compound; space group; case; method; ionization energy [eV]
SnInSe₃; P3̄1m; isolated sheet, 1 layer; r²SCAN+D3(BJ); 5.94